| Compound | Space group | System | Theory | Computed minimum direct band gap [eV] | lab value |
|---|---|---|---|---|---|
| AlB₄N₅ | I-4m2 | under biaxial strain of -2.25% in the (001) plane | PBEsol | 3.777 | - |
| CdGa₂Se₄ | P-42m | in the MgGa₂Se₄ lattice | PBEsol | 1.133 | unstrained CdGa2Se4 (thiogallate, I-4): smallest direct gap 2.32 eV (300 K, allowed transition, optical) |